DFT results

When Ru in an interstitial position in C1 Ti1 (Fm-3m) is calculated with r²SCAN (remark: not checked against measurements), the solution energy of Ru relative to bulk Ru is 7.85 eV.
When molybdenum interstitial in amorphous W64B20N16 (geometry-optimized from the largest cavities, site average) is calculated with RPBE on r2SCAN geometries (remark: not checked against measurements; a learned potential made the glass), the solution energy referenced to bulk Mo is 0.57 eV.
When H trapped at a vacancy of Al in Al1 Ru1 (Pm-3m) (H surrounded by 1 Ru and 1 Al, one Ru transferred from the Ru to the Al sublattice, including the cost of creating the vacancy, relative to H in gas-phase H2 and pure elemental Al) is calculated with RPBE on rescaled r2SCAN geometries (remark: not checked against measurements), the solution energy E_sol excluding zero-point energy is 3.50 eV and the solution energy E_sol with r²SCAN ZPE is 3.56 eV.
When O trapped at a vacancy of Al in Al1 Ni3 (Pm-3m) (4 Ni and 1 Al around O, counting Al vacancy formation relative to pure Al, O supplied by H2O with loss of H2) is calculated with RPBE on rescaled r2SCAN geometries (remark: not checked against measurements; run without spin, though r2SCAN would give the crystal moments), the solution energy E_sol excluding zero-point energy is 4.87 eV and the solution energy E_sol with r²SCAN ZPE is 4.67 eV.
We ran r2SCAN+rVV10 on one H2O molecule in hydrogenated amorphous silicon carbonitride (SiCN:H) with 39% H (modelled as Si36N22C28H54) (at one cell's lowest site, centred 2.17 Å from the nearest atom of the undisturbed glass, closest contact H to N 1.88 Å) (remark: not checked against measurements; the glass is a bond-switching model; for the intact gas, which may also react with the glass) and found that its solution energy E_sol (gas-phase reference, negative = bound) is -0.74 eV and its zero-point energy correction to the solution energy is 0.08 eV.
When Br trapped at a vacancy of Si in Si2 Ti1 (Fddd) (5 Ti and 9 Si around Br, counting Si vacancy formation relative to pure Si, Br supplied by HBr with loss of H2) is calculated with r2SCAN+rVV10 on rescaled r2SCAN geometries (remark: not checked against measurements), the solution energy E_sol excluding zero-point energy is 2.02 eV and the solution energy E_sol with r²SCAN ZPE is 2.02 eV.
We ran r2SCAN on r2SCAN+rVV10 geometries on one H2 molecule in amorphous AlN (at one cell's lowest site, centred 2.36 Å from the nearest atom of the undisturbed glass, closest contact H to N 2.20 Å) (remark: not checked against measurements; a learned potential made the glass; for the intact gas, which may also react with the glass) and found that its solution energy E_sol (gas-phase reference, negative = bound) is 0.74 eV.
When a substitutional Cu impurity at the C site in Al1 C1 V2 (P6_3/mmc) is calculated with PBEsol on r2SCAN geometries (remark: not checked against measurements), the dissolution energy of Cu with bulk Cu and diamond as reference states is 5.91 eV.
When a substitutional Pt impurity at the Ta site in C1 Ta1 (Fm-3m) (chemical potentials bounded by the elemental phases or spontaneous vacancy formation, competing compounds not considered) is calculated with optB86b-vdW on r2SCAN geometries (remark: not checked against measurements), the heat of solution of bulk platinum at the Ta-rich limit is 4.54 eV and the heat of solution of bulk platinum at the C-rich limit is 3.94 eV.
We ran RPBE on r2SCAN geometries on Ge on Al's site in TiAl3 (I4/mmm) (the lowest of the inequivalent sites) (remark: not checked against measurements) and found that its Ge impurity formation energy, referenced to bulk Ge and bulk Al is -0.06 eV.
We ran optB86b-vdW on r2SCAN geometries on a substitutional Cu impurity at the Ta site in N1 Ta2 (P-31m) (chemical potentials bounded by the elemental phases or spontaneous vacancy formation, competing compounds not considered) (remark: not checked against measurements) and found that its heat of solution of bulk copper at the Ta-rich limit is 2.49 eV and its heat of solution of bulk copper at the N-rich limit is 0.94 eV.
When a substitutional Ru impurity at the Mo site in C1 Mo2 (Pbcn) (chemical potentials bounded by the elemental phases or spontaneous vacancy formation, competing compounds not considered) is calculated with optB86b-vdW on r2SCAN geometries (remark: not checked against measurements), the heat of solution of bulk ruthenium at the Mo-rich limit is 0.86 eV and the heat of solution of bulk ruthenium at the C-rich limit is 0.58 eV.
When interstitial Br in NiAl (Pm-3m) (most stable site, Br next to 4 Ni and 4 Al, Br taken from HBr with release of H2) is calculated with RPBE on rescaled r2SCAN geometries (remark: not checked against measurements; the small cell strains the interstitial, raising its energy), the solution energy E_sol excluding zero-point energy is 7.74 eV and the solution energy E_sol with r²SCAN ZPE is 7.76 eV.
When Ag in an interstitial position in N1 Nb2 (P-31m) is calculated with optB86b-vdW on r2SCAN geometries (remark: not checked against measurements), the solution energy of Ag relative to bulk Ag is 6.58 eV.
We ran DD-PBE0 on r2SCAN geometries on tin interstitial in amorphous Si3N4 (charge state q = +2, electron chemical potential at midgap, average over the cells' most stable sites) (remark: not checked against measurements; a learned potential made the glass; the guest binds to a flaw of the glass in some cells) and found that its solution energy relative to an isolated Sn atom is -0.83 eV.
We ran r²SCAN on Cl trapped at a vacancy of Cu in Al2 Cu1 (I4/mcm) (Cl coordinated by 4 Al and 2 Cu, one Al displaced from its own site onto the Cu sublattice, vacancy formation energy included, Cl supplied by HCl with H2 released, removed Cu referenced to elemental Cu) (remark: not checked against measurements) and found that its solution energy E_sol excluding zero-point energy is 2.61 eV and its ZPE-corrected solution energy is 2.60 eV.
When aluminum interstitial in amorphous SiO2 (charge state q = +2, electron chemical potential at midgap, average over the cells' most stable sites) is calculated with HSE06 on r2SCAN geometries (remark: not checked against measurements; a learned potential made the glass; charge or spin leaves the guest in some cells), the solution energy relative to an isolated Al atom is -1.28 eV.
We ran HSE06 on r2SCAN geometries on a single Al impurity atom in fluorosilicate glass (FSG) (SiOF) with 7% F (net charge 0, mean of per-cell minimum-energy sites) (remark: not checked against measurements; the glass is a bond-switching model) and found that its solution energy relative to an isolated Al atom is -1.17 eV.
We ran optB86b-vdW on r2SCAN geometries on a substitutional Mo impurity at the Nb site in C1 Nb1 (Fm-3m) (chemical potentials bounded by the elemental phases or spontaneous vacancy formation, competing compounds not considered) (remark: not checked against measurements) and found that its heat of solution of bulk molybdenum at the Nb-rich limit is 0.30 eV and its heat of solution of bulk molybdenum at the C-rich limit is 0.18 eV.
We ran optB86b-vdW on r2SCAN geometries on Zn on Zr's site in ZrN (Fm-3m) (rich limits set by the pure elements or spontaneous vacancies, ignoring other compounds) (remark: not checked against measurements) and found that its heat of solution of bulk zinc at the Zr-rich limit is 3.55 eV and its heat of solution of bulk zinc at the N-rich limit is 0.73 eV.
When a substitutional Ru impurity at the N site in Mo2 N1 (I4_1/amd) is calculated with RPBE on r2SCAN geometries (remark: not checked against measurements; the host's order may not be its lowest; the perfect host can distort, which makes this less sure; the ideal crystal is unstable in this method), the dissolution energy of Ru with bulk Ru and N2 as reference states is 5.36 eV.
When interstitial Ni in WC (P-6m2) is calculated with PBEsol on r2SCAN geometries (remark: not checked against measurements), the solution energy of Ni relative to bulk Ni is 5.39 eV.
We ran r²SCAN on an extra Y atom in amorphous Ta4N5 (relaxed from the largest voids, mean over sites) (remark: not checked against measurements; a learned potential made the glass; the glass settled further at some sites) and found that its solution energy referenced to bulk Y is -1.95 eV.
We ran rev-vdW-DF2 on r2SCAN+rVV10 geometries on one CO2 molecule in a-SiOC (9 at.% C, H-free, Si42C10O64 supercell) (at the minimum-energy site of one simulation cell, centre 2.86 Å from the closest atom of the guest-free glass, closest contact C···O = 2.86 Å) (remark: not checked against measurements; the glass is a bond-switching model; for the intact gas, which may also react with the glass) and found that its solution energy E_sol (gas-phase reference, negative = bound) is -0.42 eV.